Simulation summary

## Ba$_2$SeO$_5$ (I4mm)
DD-RSH-CAM with spin-orbit coupling results
calculated DD-RSH-CAM direct–fundamental gap difference E$_g$,dir − E$_g$: 0.00 eV

## AlNiHf (P-62m)
r2SCAN results
modulus of rigidity (G): 79 GPa
modulus of elasticity: 203 GPa

## La3SiTe2 (Fddd), (010) surface
r2SCAN+rVV10 results
surface energy: 0.7 J m⁻²

## dicadmium stannate(010) slab (Pbam)
r2SCAN+rVV10 results
surface energy: 1.3 J m⁻²